Formula & Space group & Functional & Formation energy [eV per atom] \\
\hline
Mn$_{2}$CoAl & P4$_{2}$/mnm, tetragonal & r2SCAN & -0.28 \\
Sn$_{3}$O$_{5}$Te & Pca2$_{1}$, orthorhombic & r²SCAN+rVV10 & -1.60 \\
Sc$_{4}$TiN$_{4}$ & I4/m, tetragonal & r2SCAN & -1.88 \\
Cd$_{4}$P$_{2}$I$_{3}$ & Pa$\bar{3}$, cubic & r2SCAN & -0.46 \\
KLaVWO$_{6}$ & R$\bar{3}$, rhombohedral & HSE06 & -2.64 \\
Ti$_{3}$Fe$_{3}$GaSi$_{2}$ & P$\bar{6}$2m, hexagonal & r2SCAN & -0.52 \\
Cd2Sc2O5 & P-1 & r2SCAN & -2.63 \\
ScRuN & Ibam, orthorhombic & r2SCAN & -1.36 \\